r2SCAN+rVV10 run on Al monomer on Os(0001) finished: d(ad–Os), shortest, most stable site = 2.49 angstrom, had at the global-minimum site (zero at the clean surface's outermost atom) = 1.87 angstrom, Bader charge at the lowest-energy site = 1.35 e, absolute Hirshfeld spin moment of the adatom at its most stable site = 0.00 μB, hcp-hollow energy minus fcc-hollow energy = -0.208 eV